DFT results

| Formula | Space group | System | Method | Remark | Result |
|---|---|---|---|---|---|
| SiO2(101) (α-cristobalite, 4.9 single silanols/nm²) | - | band of the bend of OH bonded to Si (mixed with the Si-O stretch of OH bonded to Si; motion of the slab's own bonds; 2 modes per cell) at the reacting site before the step O-H* + HfI4 → O-HfI3* + HI, 1.6 nm² cell | HSE06-D3(BJ) | such values missed their lab check in r2SCAN+rVV10 | intensity-weighted harmonic frequency ΣI_iω_i/ΣI_i 986 cm-1 |
| α-aluminum oxide | - | Zn_Al–Hf_Al complex, in its lowest form at each charge | DD-r2SCAN | the supercell may bias an open shell's anisotropy; not checked against measurements | change in formation energy per unit tensile biaxial strain in the (001) plane for charge state +1 with the Fermi level at the valence band maximum -366 meV/%; strain derivative of the defect formation energy for uniaxial stress along [100] (tensile strain positive), charge state +1, EF at the VBM, minimum over defect orientations -150 meV/%; maximum strain derivative of the defect formation energy over orientations, uniaxial tension along [100], charge state +1, Fermi level at the VBM -98 meV/% |
| heavily boron-doped GaN (P63mc, 6.25% of the gallium replaced, 2.7×10²¹ dopant atoms/cm³) | - | periodic array of neutral dopants, at the undoped r2SCAN lattice, no spin-orbit coupling | TASK on r2SCAN geometries | not checked against measurements | doped-to-undoped conduction band velocity ratio at the filling level for one electron per dopant, corrected for supercell band folding 0.90; spectral weight of the unfolded conduction band at the level corresponding to one electron per dopant 80 %; B-derived fraction of the conduction band (CB) at the nominal Fermi level for one electron per impurity 4.2 %; fraction of the conduction band on the replaced host atom prior to doping, at the filling level for one electron per dopant 2.3 % |
| HfO2 | Pca21 | F on O's site next to Y on Hf's site, charge -1, spin 1/2, on the O site with 3 Hf at a mean 2.10 Å, about C1 symmetry, nucleus: Hf with 7 O at 2.06 to 2.22 Å, 3.38 Å from the atom with the most spin | HSE | hardly checked against measurements for such a metal; this charge is never the stable one; the electron may be partly the host's own; the orbital term is left out, and may be large; the isotropic part lacks core polarization | ¹⁷⁷Hf Fermi contact hyperfine interaction 30.4 MHz; axial part (A∥ − A_iso)/2 of the ¹⁷⁷Hf hyperfine tensor -0.93 MHz |
| elementary step Co(CO)3(NO)* → Co(CO)2(NO)* + CO* on the Al/Co termination of CoAl(110) in the presence of 17.6 preadsorbed Co atoms/nm² | - | 0.91 nm² cell | rev-vdW-DF2 | this method missed its lab check on clean surfaces' barriers; only an estimate, as no saddle converged; further bonds break past the saddle | transition-state energy referenced to the vapor-phase reactant -3.71 eV |
| rutile (titanium dioxide) | - | V_O–Mg_Ti complex, charge +1, spin 1/2, about C1 symmetry, nucleus: Mg with 5 O at 1.95 to 2.02 Å, part of the defect, 2.0 Å from the atom with the most spin | DD-PBE0 on HSE06 geometries | this charge is never the stable one | ²⁵Mg quadrupolar coupling constant CQ 11.3 MHz; spin density integrated over the atom's Voronoi cell -0.004 electrons |
| β-Si3N4(0001) surface with 6.0 NH2/nm² and 6.0 NH/nm² | - | reaction N-SiMe(NMe2)2* + NH3 → N-SiMe(NH2)(NMe2)* + HNMe2 (co-reactant's ligand exchange; following N-H* + SiMe(NMe2)3 → N-SiMe(NMe2)2* + HNMe2; the grafted Si is bonded to one NH of the surface), 1.50 nm² cell | transition-state theory on rev-vdW-DF2//r2SCAN+rVV10 | r2SCAN+rVV10 missed its lab check on barriers | log10 of the reaction rate per free site (s⁻¹) from the gas phase at 1 Torr and 100 °C -14.4; log10 of the reaction rate per free site (s⁻¹) from the gas phase at 1 Torr and 200 °C -11.1; log10 of the reaction rate per free site (s⁻¹) from the gas phase at 1 Torr and 300 °C -8.8; log10 of the reaction rate per free site (s⁻¹) from the gas phase at 1 Torr and 400 °C -7.3; log10 of the rate constant (s⁻¹) for reaction from the adsorbed state at 100 °C -9.5; log10 of the rate constant (s⁻¹) for reaction from the adsorbed state at 200 °C -5.2 |
| non-crystalline In–Ga–Zn oxide with [In]:[Ga]:[Zn] = 1:4:1 | - | O atom (bonded to 1 In and 2 Ga; to 2 In and 2 Ga without the defect; 3.40 Å from the defect) at an O vacancy (charge +2; the missing O was bonded to 3 Ga; nearest metals Ga at 2.4 Å, Ga at 2.7 Å, Ga at 2.9 Å, Ga at 3.3 Å and Ga at 3.5 Å) | r²SCAN | not checked against measurements; a learned potential made the glass; without the cell's charged background, about 0.2 eV higher per unit of positive charge; with the core hole its sign may differ | O 1s XPS binding energy shift (initial-state approximation) referenced to the mean of all O sites in the defect-free film 0.32 eV; initial-state chemical shift of the O 1s XPS binding energy from the same atom's defect-free value -0.07 eV |
| monoclinic HfO2(001) on amorphous SiO2 | - | Hf atom (bonded to 6 O at 1.97 to 2.19 Å; 2.7 Å from the defect's centre; 1.7 Å into the monoclinic HfO2 from the interface) at interstitial H (charge +1; 0.2 Å into the monoclinic HfO2 from the interface) in a stack | HSE06 ΔSCF | atoms' shifts narrowly missed their lab check; one small model of the interface; the frozen core made Hf's shifts 21% too large in test molecules | Hf 4f core-level shift relative to the same atom in the defect-free structure 0.82 eV |
| a-GaZnO (Ga:Zn = 1:1) | - | O atom (bonded to 2 Ga and 1 Zn; 2.82 Å from the defect) at an O vacancy holding one H (charge -1; as H on metal; the missing O was bonded to 2 Ga and 1 Zn; nearest metals Ga at 1.2 Å, Ga at 1.7 Å, Zn at 2.7 Å, Ga at 3.5 Å and Zn at 3.6 Å) | LAK on r2SCAN geometries | such values missed their lab check; a learned potential made the glass; metals trap two of the electrons | C_Q(¹⁷O) 5.01 MHz |
| intermediate in the aqueous cleavage of the Hf-N bond of HfF3-NH2 (a cluster model of the oxidised surface of a nitride of Hf) by F⁻ | - | 3 further explicit waters, etchant at 1 mol/L, a path on which the metal first binds the new group; at this point: with the bond whole and a new group other than water on the metal | B3LYP-D4/C-PCM | - | Hf–N_LG distance (LG: leaving group) 2.401 angstrom; d(Hf–O) of the new bond 2.041 angstrom; angle θ between the newly formed bond and the bond to the leaving group (LG) 180 deg |
| ZrB2 | P6/mmm | Sb migration by the vacancy mechanism, on Zr's site, paired with a vacancy of Zr | r²SCAN | - | net atomic charge of Sb from Bader analysis, lowest-energy state 0.78 e; Sb magnetic moment in the lowest-energy configuration 0 Bohr magnetons; defect relaxation volume in the ground state 0.4 Å^3; minimum Sb-B distance in the ground state 2.39 angstrom; minimum Sb-Zr distance in the ground state 2.94 angstrom |